Formula, Space group, Theory, Result
CaNiSn3, Cmmm, r²SCAN, zz component of the Ca electric-field-gradient tensor in its principal axis system -0.60 ×10²¹ V/m²; η of the EFG at Ca 0.78; magnitude of CQ(Ca) 0.590 MHz; frequency of the uppermost Ca NQR line 0.118 MHz; zz component of the Ni electric-field-gradient tensor in its principal axis system -3.30 ×10²¹ V/m²; η of the EFG at Ni 0.16
Na2LiNpCl8, "P2/m, no. 10", r2SCAN+U, zz component of the Na electric-field-gradient tensor in its principal axis system 1.06 ×10²¹ V/m²; η of the EFG at Na 0.30; magnitude of CQ(Na) 2.66 MHz; frequency of the uppermost Na NQR line 1.35 MHz; zz component of the Li electric-field-gradient tensor in its principal axis system -0.32 ×10²¹ V/m²; η of the EFG at Li 0.03
Co2P3O10, "C2/c, no. 15", r2SCAN+U, zz component of the Co electric-field-gradient tensor in its principal axis system -9.48 ×10²¹ V/m²; η of the EFG at Co 0.90; magnitude of CQ(Co) 96.3 MHz; frequency of the uppermost Co NQR line 18.8 MHz
EuSnP, "P4/nmm, no. 129", r2SCAN+rVV10, zz component of the Eu electric-field-gradient tensor in its principal axis system 13.9 ×10²¹ V/m²; η of the EFG at Eu 0.00; magnitude of CQ(Eu) 304 MHz; frequency of the uppermost Eu NQR line 91.2 MHz; zz component of the Sn electric-field-gradient tensor in its principal axis system -11.6 ×10²¹ V/m²; η of the EFG at Sn 0.00
CsLu2CuS4, "Cmcm, no. 63", r²SCAN, zz component of the Cs electric-field-gradient tensor in its principal axis system -5.81 ×10²¹ V/m²; η of the EFG at Cs 0.78; magnitude of CQ(Cs) 0.482 MHz; frequency of the uppermost Cs NQR line 0.097 MHz; zz component of the Lu electric-field-gradient tensor in its principal axis system 3.46 ×10²¹ V/m²; η of the EFG at Lu 0.48
Na2CeMnSe4, "P2/m, no. 10", r²SCAN, zz component of the Mn electric-field-gradient tensor in its principal axis system -0.77 ×10²¹ V/m²; η of the EFG at Mn 0.69; magnitude of CQ(Mn) 6.17 MHz; frequency of the uppermost Mn NQR line 1.72 MHz
KPu2SnCl8, "P2/m, no. 10", r2SCAN+U, zz component of the K electric-field-gradient tensor in its principal axis system -0.61 ×10²¹ V/m²; η of the EFG at K 0.85; magnitude of CQ(K) 0.895 MHz; frequency of the uppermost K NQR line 0.499 MHz; zz component of the Sn electric-field-gradient tensor in its principal axis system 6.19 ×10²¹ V/m²; η of the EFG at Sn 0.01
Sr2AgGa4Sn3, "P-4m2, no. 115", r²SCAN, zz component of the Sr electric-field-gradient tensor in its principal axis system -1.12 ×10²¹ V/m²; η of the EFG at Sr 0.06; magnitude of CQ(Sr) 8.28 MHz; frequency of the uppermost Sr NQR line 1.38 MHz; zz component of the Ag electric-field-gradient tensor in its principal axis system -4.88 ×10²¹ V/m²; η of the EFG at Ag 0.00
plutonium(III) phosphate monazite, -, r2SCAN+U, zz component of the P electric-field-gradient tensor in its principal axis system -0.88 ×10²¹ V/m²; η of the EFG at P 0.40
hemimorphite (Zn4Si2O7(OH)2·H2O), -, r²SCAN, zz component of the Zn electric-field-gradient tensor in its principal axis system -2.27 ×10²¹ V/m²; η of the EFG at Zn 0.47; magnitude of CQ(Zn) 6.70 MHz; frequency of the uppermost Zn NQR line 1.93 MHz; zz component of the Si electric-field-gradient tensor in its principal axis system 1.37 ×10²¹ V/m²; η of the EFG at Si 0.01
Ni8AlGe2, "Immm, no. 71", r²SCAN, zz component of the Al electric-field-gradient tensor in its principal axis system 0.38 ×10²¹ V/m²; η of the EFG at Al 0.70; magnitude of CQ(Al) 1.36 MHz; frequency of the uppermost Al NQR line 0.377 MHz; zz component of the Ge electric-field-gradient tensor in its principal axis system 1.97 ×10²¹ V/m²; η of the EFG at Ge 0.88
Mg4IrIn, "C2/c, no. 15", r²SCAN, zz component of the In electric-field-gradient tensor in its principal axis system 5.69 ×10²¹ V/m²; η of the EFG at In 0.85; magnitude of CQ(In) 106 MHz; frequency of the uppermost In NQR line 16.6 MHz
InSb(P2O7)2, "Pna21, no. 33", r²SCAN, zz component of the In electric-field-gradient tensor in its principal axis system -4.15 ×10²¹ V/m²; η of the EFG at In 0.77; magnitude of CQ(In) 77.4 MHz; frequency of the uppermost In NQR line 12.3 MHz; zz component of the Sb electric-field-gradient tensor in its principal axis system 3.47 ×10²¹ V/m²; η of the EFG at Sb 0.29
NaInSe2, "R-3m, no. 166", r²SCAN, zz component of the Na electric-field-gradient tensor in its principal axis system -0.179 ×10²¹ V/m²; η of the EFG at Na 0.00; magnitude of CQ(Na) 0.450 MHz; frequency of the uppermost Na NQR line 0.225 MHz; zz component of the In electric-field-gradient tensor in its principal axis system 0.65 ×10²¹ V/m²; η of the EFG at In 0.00
Y3CrC3, "Cmcm, no. 63", r²SCAN, zz component of the Cr electric-field-gradient tensor in its principal axis system 8.86 ×10²¹ V/m²; η of the EFG at Cr 0.83; magnitude of CQ(Cr) 32.1 MHz; frequency of the uppermost Cr NQR line 17.8 MHz
DyMn2Si2, "I4/mmm, no. 139", r²SCAN, zz component of the Mn electric-field-gradient tensor in its principal axis system 0.72 ×10²¹ V/m²; η of the EFG at Mn 0.00; magnitude of CQ(Mn) 5.71 MHz; frequency of the uppermost Mn NQR line 1.71 MHz; zz component of the Si electric-field-gradient tensor in its principal axis system 1.86 ×10²¹ V/m²; η of the EFG at Si 0.00